Computed values

Formula	Symmetry	Case	Theory	Remark	Energy of substitution [eV]
Y4SiSb2	I-42d	Ti substituting for Y, 1 in 16	SevenNet-0 (machine-learned potential)	-	1.29
B<sub>6</sub>P<sub>5</sub>As	Cm	selenium dopant on a phosphorus site (site 2 of 5), 1/10 substitution	r2SCAN meta-GGA	-	2.51
rock-salt TiC	-	copper dopant on a titanium site, 1/16 substitution	HSE06 hybrid DFT	-	7.01
melanothallite (Cu<sub>2</sub>OCl<sub>2</sub>)	-	nitrogen dopant on an oxygen site, 1/6 substitution	GGA-PBEsol	-	2.61
Si<sub>7</sub>CGe<sub>6</sub>	R3	boron dopant on a silicon site (site 2 of 3), 1/14 substitution	rVV10	doubtful: it includes the strain energy of another functional's geometry	1.17
HfZrNb<sub>2</sub>Si<sub>2</sub>	I4mm	bismuth dopant on a silicon site (next to 4 Hf, 4 Nb and 1 Zr), 1/10 substitution	r2SCAN meta-GGA	-	1.96
Li<sub>2</sub>CoGeS<sub>4</sub>	Pc	tellurium dopant on a sulfur site (site 1 of 4), 1/16 substitution	HSE06 hybrid DFT	-	1.18
Hf3Pd3Zn2	P63/mcm	Ni substituting for Zn, 1 in 8	HSE06 hybrid DFT	-	0.77
MgTi3C	Pm-3m	Sn substituting for Mg, 1 in 8	SG4	doubtful: it includes the strain energy of another functional's geometry	-2.17
alpha-Ta2C	P-3m1	Na substituting for Ta, 1 in 18	AM05	doubtful: it includes the strain energy of another functional's geometry	4.85
Mg<sub>6</sub>Si<sub>2</sub>N	Fm-3m	cadmium dopant on a magnesium site, 1/48 substitution	r2SCAN meta-GGA	-	0.94
Sn2WMo2S10	P1	Bi substituting for Sn, 1 in 4	HSE06 hybrid DFT	doubtful: it includes the strain energy of another functional's geometry	0.80
Ag<sub>6</sub>Zn<sub>6</sub>Sn	C2/m	gallium dopant on a zinc site (site 1 of 2), 1/12 substitution	GGA-PBEsol	-	0.06
Cr4InGeC2	P-6m2	Al substituting for Ge, 1 in 4	MS0	doubtful: it includes the strain energy of another functional's geometry	-3.74
Ba5Al5Sn	P-6m2	Bi substituting for Sn, 1 in 4	r2SCAN meta-GGA	-	-0.90
LuTaO<sub>4</sub>	P2/c	iridium dopant on a lutetium site, 1/4 substitution	DFT-LDA	doubtful: it includes the strain energy of another functional's geometry	8.86
Sc<sub>5</sub>Ga<sub>2</sub>Sn	Fmmm	zinc dopant on a tin site, 1/4 substitution	r2SCAN meta-GGA	-	1.57
L12 FePt<sub>3</sub>	-	lead dopant on a platinum site, 1/24 substitution	PET-OMat-S (machine-learned potential)	not the ground state	1.22
MgIn<sub>2</sub>SnAs<sub>4</sub>	I-42m	bismuth dopant on a magnesium site, 1/5 substitution	DFT-LDA	doubtful: it includes the strain energy of another functional's geometry	2.63
Rb2AgCoCl6	Fm-3m	S substituting for Cl, 1 in 24	PET-OMat-S (machine-learned potential)	-	2.17
Hf<sub>2</sub>GeSb	R3m	lead dopant on an antimony site, 1/13 substitution	GGA-PBEsol	-	1.59
InGa4As2Sb3	R3m	Ge substituting for Sb (site 3 of 3), 1 in 9	r²SCAN+SOC	doubtful: it includes the strain energy of another functional's geometry	0.68
CaMgLa<sub>2</sub>	P4/mmm	zirconium dopant on a calcium site, 1/8 substitution	r2SCAN meta-GGA	-	1.01
ScZn<sub>2</sub>	P6<sub>3</sub>/mmc	magnesium dopant on a zinc site (6-fold site), 1/24 substitution	AM05	doubtful: it includes the strain energy of another functional's geometry	0.72